First-principles data

| Compound | Space group | Theory | Calculated least direct gap with spin-orbit coupling [eV] |
|---|---|---|---|
| monoclinic CsGeRbTe<sub>3</sub> | C2/m, No. 12 | r2SCAN+rVV10 | 0.81 |
| Cs2NaIF6 | P-1 | r²SCAN | 3.68 |
| trigonal BaO<sub>8</sub>S<sub>2</sub>Sn | P-3, No. 147 | r²SCAN | 4.22 |
| triclinic Nb<sub>2</sub>O<sub>13</sub>Te<sub>4</sub> | P-1, No. 2 | r²SCAN | 3.10 |
| monoclinic Br<sub>8</sub>Li<sub>2</sub>Pb<sub>3</sub> | C2/m, No. 12 | r2SCAN+rVV10 | 2.74 |
| Rb2NaTlF6 | C2/m | r²SCAN | 4.38 |
| orthorhombic C<sub>2</sub>H<sub>8</sub>N<sub>2</sub>O<sub>3</sub>Pt | P2<sub>1</sub>2<sub>1</sub>2<sub>1</sub>, No. 19 | r2SCAN+rVV10 | 3.58 |
| monoclinic I<sub>6</sub>S<sub>2</sub>Sn<sub>5</sub> | C2/m, No. 12 | r2SCAN+rVV10 | 1.37 |